First-principles data

orthorhombic AgNi2GaF8 [Cmmm, orthorhombic], neutral F vacancy (2-fold site), 24-atom cell by r²SCAN50 (remark: doubtful) → theoretical largest spacing between adjacent energy levels near the Fermi level 3.983 eV
W5Ag3 [Immm], (100) surface, 5.0 Å film by HSE (remark: doubtful: it includes the strain energy of another functional's geometry) → γ_surf 2.3 J/m²